First-principles data

At the transition-state theory on r2SCAN+rVV10 level, the reaction Ga(CH3)2* → GaCH3* + CH3* (decomposition of an adsorbed fragment; the group's CH3 moves to a surface Ga atom that is three or more bonds from its site, and its Ga atom bonds to a surface Sb atom that is two bonds from its site) at two bonded surface atoms (Ga-CH3 and Sb-Ga(CH3)2) on otherwise uncovered (110) surface of GaSb (in-plane supercell area 1.58 nm²) (remark: this method missed its lab check on barriers; a lower path may exist) shows a log10 of the rate constant of crossing the barrier in s⁻¹ (from the start of the path, 400 °C) of 5.3, a log10 of the rate constant of crossing the barrier in s⁻¹ (from the start of the path, 550 °C) of 6.6 and a log10 of the rate constant of crossing the barrier in s⁻¹ (from the start of the path, 700 °C) of 7.5.
According to transition-state theory on ωB97M-V//r2SCAN+rVV10, the reaction Cr(CO)6 → Cr(CO)5* + CO (neutral ligand's displacement) on α-cristobalite SiO2(101) with 4.9 single silanols per nm² (1.63 nm² cell) (remark: not checked against measurements) has a log10 of the rate constant of crossing the barrier in s⁻¹ (from the adsorbed state, 300 °C) of 1.0 and a log10 of the rate constant of crossing the barrier in s⁻¹ (from the adsorbed state, 400 °C) of 2.9.
According to transition-state theory on RPBE//r2SCAN+rVV10, the etch step (*Ge)GeHCl2 → *GeCl + GeHCl(g) (GeHCl leaving) on Ge(111), with one H on each top Ge atom (1.25 nm² cell) (remark: r2SCAN+rVV10 missed its lab check on barriers; a lower path may exist; the products lie above the transition state; the saddle may be that of another motion; this method's largest rise lies between other states) has a log10 of the rate constant of crossing the barrier in s⁻¹ (25 °C) of -2.7, a log10 of the rate constant of crossing the barrier in s⁻¹ (250 °C) of 4.4 and a log10 of the rate constant of crossing the barrier in s⁻¹ (600 °C) of 8.2.
At the transition-state theory on HSE06-D3(BJ)//r2SCAN+rVV10 with a ωB97M-V cluster correction level, the reaction Si-H* + InMe3 → Si-InMe2* + CH4 (ligand exchange on a hydrogen-ended surface) on Si(110) with all top-layer Si atoms singly H-terminated (A_cell = 1.25 nm²) (remark: not checked against measurements) shows a log10 of the rate constant of crossing the barrier in s⁻¹ (from the adsorbed state, 300 °C) of -1.0 and a log10 of the rate constant of crossing the barrier in s⁻¹ (from the adsorbed state, 400 °C) of 1.0.
At the transition-state theory on HSE06-D3(BJ)//r2SCAN+rVV10 level, the reaction AsH2C(CH3)3(g) → AsHC(CH3)3* + H* (dissociative adsorption) at the two atoms of one dimer (bare As and bare As) on β phase of the clean AlAs(001)-c(4×4) surface (middle dimer in its block, cell area 1.28 nm²) (remark: r2SCAN+rVV10 missed its lab check on barriers) shows a log10 of the rate constant of crossing the barrier in s⁻¹ (from the adsorbed state, 400 °C) of -0.8, a log10 of the rate constant of crossing the barrier in s⁻¹ (from the adsorbed state, 550 °C) of 1.7 and a log10 of the rate constant of crossing the barrier in s⁻¹ (from the adsorbed state, 700 °C) of 3.5.
According to transition-state theory on HSE06-D3(BJ)//r2SCAN+rVV10, the etch step *GaF2 + *O + HF(g) + H2O(g) → *GaF2-F + *O-H + H2O(g) (HF splitting its H-F bond over GaF2 and O, with H2O as the proton's relay) on fluorinated beta-phase Ga2O3(010) carrying 2.9 on-top F and 8.7 bridging F per nm² (at a site with one Ga that starts bonded to F at 1.75, F at 1.99, O at 1.87, O at 1.87 and O at 2.05 Å, 1.37 nm² cell) (remark: not checked against measurements; a barrierless path may exist; a higher saddle may lie on the way; the products lie above the transition state; the surface is metastable, as it has a lower form) has a log10 of the rate constant of crossing the barrier in s⁻¹ (from the adsorbed state, 25 °C) of -9.6, a log10 of the rate constant of crossing the barrier in s⁻¹ (from the adsorbed state, 250 °C) of 0.1 and a log10 of the rate constant of crossing the barrier in s⁻¹ (from the adsorbed state, 600 °C) of 5.3.
According to transition-state theory on rev-vdW-DF2//r2SCAN+rVV10, the ligand transfer F* + SiBr(CH3)3 → Br* + SiF(CH3)3, which hands Br to a top Li atom (originally bonded to 5 F) on LiF (100) (1.18 nm² slab cell) (remark: r2SCAN+rVV10 missed its lab check on barriers; the products lie above the transition state) has a log10 of the rate constant of crossing the barrier in s⁻¹ (from the adsorbed state, 150 °C) of -2.9, a log10 of the rate constant of crossing the barrier in s⁻¹ (from the adsorbed state, 250 °C) of 0.0 and a log10 of the rate constant of crossing the barrier in s⁻¹ (from the adsorbed state, 350 °C) of 2.0.
According to transition-state theory on ωB97M-V//r2SCAN+rVV10, the reaction OH* + NH3 → NH2* + H2O (surface group's replacement) on hydroxylated (0001) surface of wurtzite-type ZnO, bearing 5.6 bridging OH groups per square nanometre (in-plane supercell area 1.08 nm²) (remark: not checked against measurements; the polar slab has an unscreened field; the product isn't quite the equation's; the products lie above the transition state) has a log10 of the rate constant of crossing the barrier in s⁻¹ (from the adsorbed state, 100 °C) of 6.9, a log10 of the rate constant of crossing the barrier in s⁻¹ (from the adsorbed state, 200 °C) of 8.0, a log10 of the rate constant of crossing the barrier in s⁻¹ (from the adsorbed state, 300 °C) of 8.7 and a log10 of the rate constant of crossing the barrier in s⁻¹ (from the adsorbed state, 400 °C) of 9.2.
According to transition-state theory on r2SCAN+rVV10, the reaction PH2C(CH3)3(g) → PHC(CH3)3* + H* (dissociative adsorption; PHC(CH3)3 goes to the In atom and H to the P atom) at two top atoms that face each other across a trough (bare In and bare P) on clean InP(110) (1.47 nm² cell) (remark: this method missed its lab check on barriers) has a log10 of the rate constant of crossing the barrier in s⁻¹ (from the adsorbed state, 400 °C) of 8.3, a log10 of the rate constant of crossing the barrier in s⁻¹ (from the adsorbed state, 550 °C) of 9.1 and a log10 of the rate constant of crossing the barrier in s⁻¹ (from the adsorbed state, 700 °C) of 9.7.
At the transition-state theory on ωB97M-V//r2SCAN+rVV10 level, the reaction Fe(CO)5 → Fe(CO)4* + CO (neutral ligand's displacement) on hydroxylated α-Al2O3(0001), with 15.3 bridging OH per nm² (1.37 nm² cell) (remark: not checked against measurements) shows a log10 of the rate constant of crossing the barrier in s⁻¹ (from the adsorbed state, 300 °C) of -1.2 and a log10 of the rate constant of crossing the barrier in s⁻¹ (from the adsorbed state, 400 °C) of 1.0.
At the transition-state theory on rev-vdW-DF2//r2SCAN+rVV10 level, the reaction SiH2* → SiH* + H* (further dissociation; following SiH4 → SiH3* + H* and then SiH3* → SiH2* + H*; the grafted Si is bonded to three Cu of the surface) on unpassivated Cu(111) surface (in-plane supercell area 0.88 nm²) (remark: not checked against measurements) shows a log10 of the rate constant of crossing the barrier in s⁻¹ (100 °C) of 10.8, a log10 of the rate constant of crossing the barrier in s⁻¹ (200 °C) of 11.2, a log10 of the rate constant of crossing the barrier in s⁻¹ (300 °C) of 11.6 and a log10 of the rate constant of crossing the barrier in s⁻¹ (400 °C) of 11.8.
At the transition-state theory on RPBE//r2SCAN+rVV10 level, the reaction N-H* + Mn(EtCp)2 → N-Mn(EtCp)* + EtCpH (first ligand exchange) on β-Si3N4(0001) with 6.0 NH2 and 6.0 NH per nm² (1.50 nm² cell) (remark: r2SCAN+rVV10 missed its lab check on barriers; a higher saddle may lie on the way; a spin crossing wasn't calculated) shows a log10 of the rate constant of crossing the barrier in s⁻¹ (from the adsorbed state, 100 °C) of -15.6, a log10 of the rate constant of crossing the barrier in s⁻¹ (from the adsorbed state, 200 °C) of -9.4, a log10 of the rate constant of crossing the barrier in s⁻¹ (from the adsorbed state, 300 °C) of -5.4 and a log10 of the rate constant of crossing the barrier in s⁻¹ (from the adsorbed state, 400 °C) of -2.5.